Computed values

At the HSE06 on r²SCAN geometries level, an H atom (of a hydroxyl; nearest O at 0.980 and 2.10 Å; its O has Zn at 1.98 Å (which has 4 O), In at 2.20 Å (6 O), In at 2.46 Å (6 O)) at interstitial H (charge +1; as a hydroxyl; nearest metals Zn at 2.4 Å, In at 2.7 Å, In at 2.9 Å, Zn at 2.9 Å and In at 2.9 Å) in amorphous-phase InGaZnO4 (remark: such values missed their lab check, which had only other elements; a learned potential made the glass; includes a lasting rearrangement of the glass) shows a ²H NMR quadrupolar coupling parameter C_Q of 0.254 MHz and an EFG tensor asymmetry of 0.02.